First-principles data

Task: estimate the PBEsol result for CdPdAu6 in I4/mmm (at 6 GPa).
Answer: D(E) averaged from about 0.2 eV below to about 0.2 eV above E_F 0.299 states/eV per atom

Task: estimate the r2SCAN result for CrCuSrAs₂ in F222.
Answer: V/N 20.5 Å^3/atom

Task: estimate the r2SCAN result for NiPd₂Ta in P4/mmm ((001)-plane biaxial strain: -3.6%).
Answer: D(E) averaged from about 0.2 eV below to about 0.2 eV above E_F 1.245 states/eV per atom, mean Fermi velocity ⟨v_F⟩ 1.963 10⁵ m/s, DOS spin polarization near E_F 47.20 %, highest spin moment of any atom 0.280 μ_B, energy relative to the unstrained structure 42.35 meV per atom and ⟨σ_∥⟩ (tension positive) -13.78 GPa

Task: estimate the r2SCAN result for Sr₂Ba₂O₃ in Cmm2.
Answer: enthalpy of formation -2.29 eV/atom

Q: What does PBEsol give for Zn₂MgO₃ in Cmc2₁?
A: The enthalpy of formation is -1.87 eV/atom.

Q: What does DD-PBE0 give for ThNBr in P4/nmm?
A: The computed min. direct gap is 3.815 eV.

Task: estimate the HSE06 result for Cu₃Sc in P6₃/mmc (with the lattice vectors of ScRh₃).
Answer: computed band gap 0.00 eV

Q: What does mBEEF give for CuLa₂C in Immm (with the lattice vectors of La₂RuC)?
A: The D(E) averaged from about 0.2 eV below to about 0.2 eV above E_F is 0.702 states/eV per atom and the mean Fermi velocity ⟨v_F⟩ is 3.394 10⁵ m/s.